formula; symmetry; theory; result
BaZrWO6; P312; LDA; electron effective mass m* 2.01 m_e
Mg3NSb; Pm-3m; PBEsol; V/N 16.4 Å^3/atom
Lu2AsTe; R-3m; AM05; calculated bandgap 0.00 eV
In2SiGeO6; P31m; PBEsol; static dielectric constant 8.8